Computed values

Formula; Symmetry; Method; Remark; Result; measured
Li5Pt2H9; I4/mcm, No. 140; DFT (r2SCAN); may be too low, without LO-TO splitting; maximum phonon frequency 2125 1/cm; -
calcium hexafluoroplatinate(IV); P-31c, No. 163; DFT (r2SCAN); -; "maximum phonon frequency 648 1/cm; maximum ω_LO(Γ) 648 1/cm; arithmetic mean of the phonon frequencies 291 1/cm; Debye temperature θ_D from the average phonon frequency 559 K; largest phonon DOS gap 211 1/cm; ZPE 54.2 meV per atom"; -
Ba2AgTeO6; I4/m, No. 87; DFT (r2SCAN); -; "maximum phonon frequency 670 1/cm; arithmetic mean of the phonon frequencies 280 1/cm; Debye temperature θ_D from the average phonon frequency 538 K; largest phonon DOS gap 92 1/cm; ZPE 52.1 meV per atom; specific heat c_v at 298 K 0.342 J/g·K"; -
CuSnSbS4; Imma; DFT (r2SCAN); may be too low, without LO-TO splitting; maximum phonon frequency 342 1/cm; -
KMgAs; P4/nmm; r²SCAN+rVV10; -; "maximum phonon frequency 329 1/cm; maximum ω_LO(Γ) 309 1/cm; arithmetic mean of the phonon frequencies 162 1/cm; Debye temperature θ_D from the average phonon frequency 311 K; largest phonon DOS gap 19 1/cm; ZPE 30.2 meV per atom"; -
α-elemental boron; -; DFT (r2SCAN); -; "maximum phonon frequency 1190 1/cm; arithmetic mean of the phonon frequencies 713 1/cm; Debye temperature θ_D from the average phonon frequency 1368 K; largest phonon DOS gap 180 1/cm; ZPE 132.7 meV per atom; specific heat c_v at 298 K 0.991 J/g·K"; B (phase not stated): Debye temperature 1250 K (approximate value)
K2PdH4; I4/mmm, No. 139; DFT (r2SCAN); -; "maximum phonon frequency 1882 1/cm; arithmetic mean of the phonon frequencies 623 1/cm; Debye temperature θ_D from the average phonon frequency 1196 K; largest phonon DOS gap 666 1/cm; ZPE 115.9 meV per atom; specific heat c_v at 298 K 0.555 J/g·K"; -
C14H10HgN6S2; C2/c, No. 15; r²SCAN+rVV10; -; "maximum phonon frequency 3221 1/cm; arithmetic mean of the phonon frequencies 991 1/cm; Debye temperature θ_D from the average phonon frequency 1901 K; largest phonon DOS gap 921 1/cm; ZPE 184.3 meV per atom; specific heat c_v at 298 K 0.682 J/g·K"; -